Simulation summary

Task: estimate the r²SCAN on HSE06 geometries result for N on O's site next to Ti on Mg's site in MgO (Fm-3m) (charge +2, spin 1/2, about C2v symmetry, nucleus: Mg with 5 O at 2.06 to 2.10 Å and 1 N at 2.25 Å, 2.25 Å from the atom with the most spin) (remark: the isotropic part lacks core polarization).
Answer: A$_{iso}$(²⁵Mg) 1.81 MHz and anisotropic ²⁵Mg hyperfine coupling constant b (A∥ = a + 2b) -0.13 MHz